Computed values

## HfZrBiSb [P-3m1], (11-20) slab, 4.1 Å slab
r2SCAN results
remark: doubtful
work function: 4.48 eV

## MgScNiCu [F-43m], (110) slab, 4.4 Å slab
HSEsol results
work function: 3.26 eV